DFT results

Zn2Ag2Mg (space group P4/mbm) | r2SCAN meta-GGA | intraband plasma frequency: 5.87 eV | square root of the mean-square Fermi velocity: 10.5 ×10⁵ m/s | ρλ: 16.3 ×10⁻¹⁶ Ω m² | minimum plasma frequency: 5.71 eV | maximum plasma energy ħω_p: 5.95 eV | figure of merit ρλ along the optimal transport axis: 15.8 ×10⁻¹⁶ Ω m²
Rh6Mg5La (space group Cmmm) | r2SCAN meta-GGA | intraband plasma frequency: 4.32 eV | square root of the mean-square Fermi velocity: 5.09 ×10⁵ m/s | ρλ: 13.8 ×10⁻¹⁶ Ω m² | minimum plasma frequency: 4.23 eV | maximum plasma energy ħω_p: 4.49 eV | figure of merit ρλ along the optimal transport axis: 12.4 ×10⁻¹⁶ Ω m²
Sc6AsTe3Se2 (space group C2/m) | r2SCAN meta-GGA | intraband plasma frequency: 2.77 eV | square root of the mean-square Fermi velocity: 3.68 ×10⁵ m/s | ρλ: 25.3 ×10⁻¹⁶ Ω m² | minimum plasma frequency: 1.85 eV | maximum plasma energy ħω_p: 3.14 eV | figure of merit ρλ along the optimal transport axis: 20.1 ×10⁻¹⁶ Ω m²
RuNi3La2Si4 (space group P-4m2) | r2SCAN meta-GGA | intraband plasma frequency: 3.57 eV | square root of the mean-square Fermi velocity: 4.44 ×10⁵ m/s | ρλ: 17.8 ×10⁻¹⁶ Ω m² | minimum plasma frequency: 1.57 eV | maximum plasma energy ħω_p: 4.23 eV | figure of merit ρλ along the optimal transport axis: 12.7 ×10⁻¹⁶ Ω m²